Calculated properties

r2SCAN gives LiMoN$_{2}$ (#160) a volumetric mass density of 5.65 g/cc, a cohesive energy (E$_{coh}$) of 4.82 eV/atom and a density of states at the Fermi energy of 0.59 per eV per atom.